According to PBEsol on r2SCAN+rVV10 geometries, BaTiO3 (perovskite, 8 f.u.) with 1 Sc-for-Ti and 1 Ta-for-Ti substitutions (most stable configuration found, fully relaxed, monoclinic Cm, pseudocubic a ≤ b ≤ c) (remark: not checked against measurements) has an average Born effective charge of Ta along the a axis of 7.88 e, an average Z*_bb(Ta) of 7.88 e, a mean Z*_cc(Ta) of 6.92 e, an average Born effective charge of Sc along the a axis of 5.22 e, an average Z*_bb(Sc) of 5.22 e and a mean Z*_cc(Sc) of 4.86 e. At the PBEsol on r2SCAN+rVV10 geometries level, (Y, Ta) co-doped anatase TiO2 (1 Y_Ti + 1 Ta_Ti in 8 f.u.) (lowest-energy configuration found, zero stress, space group P1, axes of the ideal anatase cell with a ≤ b) (remark: not checked against measurements) shows an average Born effective charge of Ta along the a axis of 8.78 e, an average Z*_bb(Ta) of 7.18 e, a mean Z*_cc(Ta) of 7.01 e, an average Born effective charge of O along the a axis of -3.14 e, an average Z*_bb(O) of -3.02 e and a mean Z*_cc(O) of -2.67 e. According to PBEsol on r2SCAN+rVV10 geometries, CaTiO3 (perovskite, 8 f.u.) with 1 Y-for-Ti and 1 Ta-for-Ti substitutions (most favorable arrangement found, cell and ions relaxed, space group P1, referred to pseudo-cubic axes a ≤ b ≤ c) (remark: not checked against measurements) has an average Born effective charge of Ta along the a axis of 7.67 e, an average Z*_bb(Ta) of 7.90 e, a mean Z*_cc(Ta) of 6.27 e, an average Born effective charge of Y along the a axis of 4.69 e, an average Z*_bb(Y) of 4.74 e and a mean Z*_cc(Y) of 4.44 e. According to PBEsol on r2SCAN+rVV10 geometries, TiO2 in the rutile structure with Ti partially replaced by Nd and Ta (1 and 1, respectively, in 8 formula units) (lowest in energy of the arrangements tried, relaxed to σ_ij = 0, P1 space group, indexed on the ideal rutile cell with a ≤ b) (remark: not checked against measurements; functionals give different forms of the rutile cell) has an average Born effective charge of Ta along the a axis of 6.79 e, an average Z*_bb(Ta) of 7.14 e, a mean Z*_cc(Ta) of 8.53 e, an average Born effective charge of O along the a axis of -2.74 e, an average Z*_bb(O) of -2.73 e and a mean Z*_cc(O) of -3.33 e. According to PBEsol on r2SCAN+rVV10 geometries, TiO2 in the rutile structure with Ti partially replaced by Be and Ta (1 and 2, respectively, in 16 formula units) (lowest-energy arrangement identified, zero stress, space group Cm (No. 8), axes of the ideal rutile cell with a ≤ b) (remark: not checked against measurements; the rutile cell is partly reconstructed; the rutile cell can't hold a distortion that may lower it) has an average Born effective charge of Ta along the a axis of 7.67 e, an average Z*_bb(Ta) of 8.03 e, a mean Z*_cc(Ta) of 6.64 e, an average Born effective charge of O along the a axis of -2.92 e, an average Z*_bb(O) of -2.97 e and a mean Z*_cc(O) of -3.46 e. At the PBEsol on r2SCAN+rVV10 geometries level, (Ca, Ta) co-doped anatase TiO2 (1 Ca_Ti + 2 Ta_Ti in 16 f.u.) (lowest-energy configuration found, zero stress, space group P1, axes of the ideal anatase cell with a ≤ b) (remark: not checked against measurements) shows an average Born effective charge of Ta along the a axis of 7.83 e, an average Z*_bb(Ta) of 6.45 e, a mean Z*_cc(Ta) of 6.61 e, an average Born effective charge of O along the a axis of -3.14 e, an average Z*_bb(O) of -3.10 e and a mean Z*_cc(O) of -2.74 e. At the PBEsol on r2SCAN+rVV10 geometries level, BaTiO3 (perovskite, 8 f.u.) with 1 Mg-for-Ti and 2 Ta-for-Ti substitutions (most stable configuration found, fully relaxed, monoclinic Cm, pseudocubic a ≤ b ≤ c) (remark: not checked against measurements) shows an average Born effective charge of Ta along the a axis of 7.77 e, an average Z*_bb(Ta) of 6.80 e, a mean Z*_cc(Ta) of 6.80 e, an average Born effective charge of Ti along the a axis of 5.90 e, an average Z*_bb(Ti) of 6.08 e and a mean Z*_cc(Ti) of 6.08 e. According to PBEsol on r2SCAN+rVV10 geometries, CaTiO3 (perovskite, 8 f.u.) with 1 Sc-for-Ti and 1 Ta-for-Ti substitutions (most favorable arrangement found, cell and ions relaxed, space group P1, referred to pseudo-cubic axes a ≤ b ≤ c) (remark: not checked against measurements) has an average Born effective charge of Ta along the a axis of 7.67 e, an average Z*_bb(Ta) of 7.69 e, a mean Z*_cc(Ta) of 6.73 e, an average Born effective charge of Sc along the a axis of 4.99 e, an average Z*_bb(Sc) of 5.04 e and a mean Z*_cc(Sc) of 4.60 e.